We ran mBEEF on the (0001) surface of Co2Ga2Sn (P-3m1) (9.7 Å film) and found that its density of states within about 0.2 eV of the Fermi energy is 0.711 states/eV per atom.

We ran optPBE-vdW on the (110) surface of TaMn (Pm-3m) (12.8 Å film) and found that its density of states within about 0.2 eV of the Fermi energy is 0.800 states/eV per atom.